DFT results

* Si(100)-(2×1), with one H on each dimer atom, band of the Si-H stretch of SiH bonded to three Si (5 modes per cell) at the reacting site before the step Si-H* + MoOCl4 → Si-MoOCl3* + HCl, 1.2 nm² cell: PBEsol (remark: not checked against measurements; rough, from few k-points) integrated IR absorption intensity per cell, summed over both in-plane polarisations 94 km/mol
* OH-terminated α-cristobalite SiO$_2$(101) with 4.9 single Si-OH groups per nm², band of the Si-O stretch of O bonded to Si and Y (the higher in wavenumber of 2 such; one mode per cell) at the reacting site after the step Y-O-H* + HfCl4 → Y-O-HfCl3* + HCl (earlier: YCp3 binds at O-H and loses Cp as CpH, then H2O replaces the grafted group's Cp with OH, releasing CpH (twice)), cell area 1.6 nm²: rev-vdW-DF2 (remark: not checked against measurements; one OH had gained or lost an atom beforehand, which the equation doesn't show; the product may have lower forms) IR intensity per cell with the field normal to the surface 340 km/mol
* 4H-SiC(0001):OH (1 OH per top Si), band of the antisymmetric N-C stretch of CH3 bonded to N (mixed with the rock of CH3 bonded to N; 3 modes per cell) at the reacting site after the step O-H* + Hf(NMe2)4 → O-Hf(NMe2)3* + HNMe2, cell area 1.0 nm²: rev-vdW-DF2 (remark: not checked against measurements; an idealized termination; the product may have lower forms) IR intensity per cell with the field normal to the surface 18 km/mol
* β-Si$_3$N$_4$(0001) functionalized with NH$_2$ at 6.0/nm² and NH at 6.0/nm², band of the antisymmetric N-H stretch of NH2 bonded to Si (one mode per cell) at the reacting site after the step Ru(chd)(CO)3 → Ru(chd)(CO)2* + CO (chd = 1,3-cyclohexadiene), cell area 1.5 nm²: r2SCAN+rVV10 (remark: not checked against measurements; the product may have lower forms) IR intensity per cell with the field normal to the surface 0.6 km/mol
* amorphous InGaZnO$_4$ with 6.9 OH/nm², band of the antisymmetric C-H stretch of CH3 bonded to Al (2 modes per cell) at the reacting site before the step O-AlMe(OiPr)* + H2O → O-Al(OH)(OiPr)* + CH4 (earlier: AlMe2(OiPr) monomer binds at O-H and loses Me as CH4), cell area 1.2 nm²: r2SCAN+rVV10 (remark: not checked against measurements; one small patch, and a learned potential made the glass) IR intensity per cell with the field normal to the surface 1.1 km/mol
* adsorbate-free Ru(0001), band of the rock of CH3 bonded to N (mixed with the antisymmetric N-C stretch of CH3 bonded to N; the 2nd highest in wavenumber of 3 such; 6 modes per cell) at the reacting site after the step Ti(NMe2)4 → Ti(NMe2)3* + NMe2*, cell area 1.0 nm²: rev-vdW-DF2 (remark: not checked against measurements; the product may have lower forms) IR intensity per cell with the field normal to the surface 0.4 km/mol
* H-passivated Ge(100)-2×1 surface made up of H–Ge–Ge–H dimers, band of the scissor of CH2 bonded to C and N (mixed with the antisymmetric deformation of CH3 bonded to N; one mode per cell) at the reacting site after the step Ge-H* + Hf(NEtMe)4 → Ge-NEtMe* + HfH(NEtMe)3, cell area 1.3 nm²: PBEsol (remark: not checked against measurements; the product may have lower forms; rough, from few k-points) integrated IR absorption intensity per cell, summed over both in-plane polarisations 14 km/mol
* adsorbate-free Mo(110), band of the wag of H bonded to B and Mo (2 modes per cell) at the reacting site after the step BH3 → BH2* + H*, cell area 1.1 nm²: rev-vdW-DF2 (remark: not checked against measurements; the product may have lower forms) IR intensity per cell with the field normal to the surface 0.0 km/mol
* NH$_2$/H-terminated AlN(10$\bar{1}$0) (one NH$_2$ on each surface Al, one H on each surface N), band of the N-H stretch of weakly hydrogen-bonded NH bonded to three Al (one mode per cell) at the reacting site before the step N-H* + MoO2Cl2 → N-MoO2Cl* + HCl, cell area 0.9 nm²: r2SCAN+rVV10 (remark: not checked against measurements) IR intensity per cell with the field normal to the surface 16 km/mol
* hydroxylated monoclinic HfO$_2$($\bar{1}$11) slab carrying 2.3 bridging and 2.3 terminal OH groups per square nanometer, band of the bend of OH bonded to Hf (one mode per cell) at the reacting site before the step O-H* + TaCl5 → O-TaCl4* + HCl, cell area 1.3 nm²: PBEsol (remark: not checked against measurements) IR intensity per cell with the field normal to the surface 16 km/mol